compound & symmetry & functional & result \\
\hline
Cs$_2$KVOF$_5$ & I4mm & HSE06 & calculated band gap 4.2 eV \\
C$_{30}$H$_{38}$N$_6$O$_2$ & P$\bar{1}$ & r²SCAN+rVV10 & distance to the next valence band 0.55 eV \\
ZrFeAs & I4/mmm & r²SCAN & states at the Fermi level per eV per atom of its element (Zr 4d) 0.55; states at the Fermi level per eV per atom of its element (Fe 3d) 0.42; states at the Fermi level per eV per atom of its element (As 4s) 0.011; states at the Fermi level per eV per atom of its element (As 4p) 0.090 \\
TbInO3 & P63cm & r²SCAN & mean Bader charge (Tb) 2.21 e; mean Bader charge (In) 1.90 e; mean Bader charge (O) -1.37 e \\
CsMn$_3$O$_6$ & C2/m & r²SCAN+U & electron mass (along a) 2.0 m_e; electron mass (along b) 3.1 m_e \\
C6H6AgClO4 & Cmcm & r²SCAN+rVV10 & field gradient Vzz (Ag) -6.51 ×10²¹ V/m²; field gradient's asymmetry (Ag) 0.61; field gradient Vzz (Cl) -0.22 ×10²¹ V/m²; field gradient's asymmetry (Cl) 0.98; quadrupole coupling size (Cl) 0.431 MHz; highest NQR line (Cl) 0.248 MHz \\
C$_8$H$_{22}$Al$_2$F$_2$N$_2$O$_8$P$_2$ & P$\bar{1}$ & r²SCAN+rVV10 & electrons per atom (filled shells, F 2p) 5.7; band centre from the valence band top (filled shells, F 2p) -2.56 eV \\
Sr$_2$PdCu$_6$Si & R$\bar{3}$m & r²SCAN & field gradient Vzz (Sr) -3.29 ×10²¹ V/m²; field gradient's asymmetry (Sr) 0.00; quadrupole coupling size (Sr) 24.2 MHz; highest NQR line (Sr) 4.04 MHz; field gradient Vzz (Pd) -11.6 ×10²¹ V/m²; field gradient's asymmetry (Pd) 0.00 \\
La$_3$AuIn$_2$ & P4/mmm & r²SCAN & states at the Fermi level per eV per atom of its element (La 5d) 0.99; states at the Fermi level per eV per atom of its element (La 4f) 0.10; states at the Fermi level per eV per atom of its element (Au 5d) 0.11; states at the Fermi level per eV per atom of its element (In 5s) 0.038; states at the Fermi level per eV per atom of its element (In 5p) 0.39 \\
Ni5Cu2Zn2 & P-1 & r²SCAN & plasma frequency 4.75 eV; rms Fermi velocity 3.23 ×10⁵ m/s; resistivity times mean free path 9.25 ×10⁻¹⁶ Ω m²; lowest plasma frequency 3.83 eV; highest plasma frequency 5.31 eV; resistivity times mean free path along best axis 7.46 ×10⁻¹⁶ Ω m² \\
CrCoGe & P6$_3$/mmc & r²SCAN & bulk modulus 165 GPa \\
La$_3$ZnIn$_3$ & C2/m & r²SCAN & nearest neighbours (Zn–In) 2.76 Å; nearest neighbours (In–In) 2.93 Å; nearest neighbours (La–In) 3.34 Å \\
C$_8$H$_7$CuIN$_3$ & P$\bar{1}$ & r²SCAN+rVV10 & formation energy 0.0 eV/atom \\
Ba2Pd2Au & Immm & r²SCAN & reflectance (450 nm) 42 %; reflectance (550 nm) 41 %; reflectance (633 nm) 48 %; reflectance (650 nm) 48 % \\
Ti6Ga2C & P-62m & r²SCAN & states at the Fermi level 0.54 per eV per atom \\
CsK$_2$TlCl$_4$ & P2/m & r²SCAN+rVV10 & distance to the next valence band 0.59 eV \\
AuIn$_2$PuO$_8$ & C2/m & r²SCAN+U & volume 13 Å³/atom \\
Sr$_2$Ag$_3$Zn$_5$ & P$\bar{4}$m2 & r²SCAN & colour CIELAB (L*) 91; colour CIELAB (a*) -1; colour CIELAB (b*) 5; colour CIELAB (C*) 5 \\
Rb$_4$IrO$_6$ & R$\bar{3}$c & r²SCAN & resistivity times mean free path along worst axis 604 ×10⁻¹⁶ Ω m²; spin polarisation of current 100 % \\
Ca$_3$Pd$_4$Al$_7$ & C2/m & r²SCAN & mean Bader charge (Ca) 1.36 e; mean Bader charge (Pd) -2.57 e; mean Bader charge (Al) 0.88 e \\
La3Mn2Sb3O14 & R-3m & r²SCAN+U & shear modulus 82.4 GPa; Young's modulus 212 GPa; Poisson ratio 0.28; density 6.29 g/cm³; hydrostatic bulk modulus 163 GPa; universal anisotropy index 0.04 \\
KNa$_2$P$_3$O$_9$ & P$\bar{1}$ & r²SCAN shifted to the HSE06 gap & refractive index at long wavelengths 1.54; electronic permittivity 2.37; refractive index at 589 nm 1.55; birefringence at long wavelengths 0.023; birefringence at 589 nm 0.024; Abbe number 82 \\
ScWMo & Imma & r²SCAN & plasma frequency 5.40 eV; rms Fermi velocity 4.43 ×10⁵ m/s; resistivity times mean free path 8.08 ×10⁻¹⁶ Ω m²; lowest plasma frequency 5.29 eV; highest plasma frequency 5.54 eV; resistivity times mean free path along best axis 7.79 ×10⁻¹⁶ Ω m² \\
TiFeRhAl & F$\bar{4}$3m & r²SCAN with spin–orbit coupling & valence split off energy 0.031 eV; valence spin splitting 0.00 meV; conduction spin splitting 0.00 meV \\
RhGa$_2$ & Cmcm & r²SCAN & mean Bader basin volume (Rh) 18.1 Å³; mean Bader basin volume (Ga) 13.7 Å³ \\
Pt6Zn2B & Fm-3m & r²SCAN & plasma frequency 3.74 eV; rms Fermi velocity 3.85 ×10⁵ m/s; resistivity times mean free path 15.2 ×10⁻¹⁶ Ω m² \\
Ni$_3$Ge$_2$O$_5$(OH)$_4$ & P31m & r²SCAN+U+rVV10 & energy above hull 11 meV/atom; density 4.25 g/cm³ \\
CuAs$_4$S$_3$Cl & Pbcm & r²SCAN+rVV10 & mean Bader basin volume (Cu) 13.9 Å³; mean Bader basin volume (As) 24.2 Å³; mean Bader basin volume (S) 25.9 Å³; mean Bader basin volume (Cl) 27.1 Å³ \\
C$_7$H$_7$NO$_4$ & Pna2$_1$ & r²SCAN with spin–orbit coupling & r2SCAN gap with the coupling 2.28 eV \\
V$_3$(PO$_4$)$_4$ & P2$_1$/c & r²SCAN+U & hole mass (along b) 3.8 m_e; hole mass (at 26° from the normal to the bc plane) 13 m_e \\
TiNiPt$_2$ & I4/mmm & r²SCAN & unscreened plasma energy of free electrons 4.06 eV; least unscreened plasma energy over polarisations 3.77 eV; lowest plasmon 10.93 eV; sunlight absorbed by an opaque piece 40 %; daylight through a 10 nm film 9 %; width of hyperbolic range 0.00 eV \\
NpTe$_2$Br$_2$ & C2/m & r²SCAN+rVV10 & electrons per atom (filled shells, Np 6d) 2.1; electrons per atom (filled shells, Np 5f) 4.1; band centre from the valence band top (filled shells, Np 5f) -0.70 eV; electrons per atom (filled shells, Te 5s) 1.8; band centre from the valence band top (filled shells, Te 5s) -10.73 eV; electrons per atom (filled shells, Te 5p) 4.1 \\